Calculated properties

Compound; Symmetry; Case; Method; Remark; Longest center-to-vertex distance in the Bi coordination polyhedron [Å]; (001) out-of-plane strain [%]
AlBi2CoO6; Pmm2; (001)-plane biaxial strain: -0.8%; rev-vdW-DF2; not the ground state; 2.321; 0.894